First-principles data

crystal	case	functional	remark	enthalpy of reaction at 298 K [eV]
reaction Ru(cymene)(tmm)(g) + 7 N2H4(g) → Ru(s) + 14 HCN(g) + 17 H2(g)	cymene: p-cymene, tmm: trimethylenemethane	ωB97M-V with measured sublimation enthalpies	this method missed its lab check	12.03